Simulation summary

With PBEsol on r2SCAN+rVV10 geometries, we obtain for a slab model of the monoclinic ZrO₂ (001) surface (P21/c, free-standing, 6 cation layers) (2×1 cell with bare faces: 2 Dy substituted for Zr, 1 V_O, 54 Å² cell, dopant layer = 2nd cation layer from the surface) (remark: not checked against measurements; includes a lasting rearrangement of the host) a solution energy (taking up bixbyite Dy2O3 and giving off monoclinic ZrO2) of -0.097 eV per Dy and a change on doping in the vacuum-level step (face near the dopants minus far face) of -0.50 eV.